When La2GeMoO8 in I-4, #82 is calculated with r2SCAN+SOC, the volume per atom is 13.7 Å3/atom.

When V3Ta2WC6 in P4mm, #99 is calculated with OFR2, the N(E) within ~0.4 eV of E_F is 0.482 states/eV per atom.

When Mg2GeSiP4 in I-4, #82 is calculated with HSE06, the theoretical band gap is 2.10 eV.

We ran r2SCAN on LaPdNiZn in R3m, #160 and found that its N(E) within ~0.2 eV of E_F is 0.466 states/eV per atom and its average electron speed at the Fermi level is 4.593 10⁵ m/s.

When Ba2SrBr6 in P-62m, #189 is calculated with PBEsol+D3, the CBM effective mass is 0.50 m_e.

When SnBi2Se2Te2 in R3m, #160 (+1.6% biaxial strain parallel to (0001), zero out-of-plane strain) is calculated with vdW-DF-cx, the strain energy is 5.045 meV per atom and the mean in-plane stress σ_∥ (positive = tensile) is 1.477 GPa.

We ran HSE06 on AgTlO2 in C2/m, #12 and found that its volume per atom is 16.2 Å3/atom.

We ran r2SCAN on Al3PAs2 in Imm2, #44 and found that its orientationally averaged effective hole mass (harmonic average) is 0.299 m_e, its shear modulus (VRH average) is 47.48 GPa, its isotropic Young's modulus in the Voigt–Reuss–Hill (VRH) scheme is 119.2 GPa, its Poisson's ratio (Voigt–Reuss–Hill average) is 0.255 and its empirically estimated Vickers hardness is 7.169 GPa.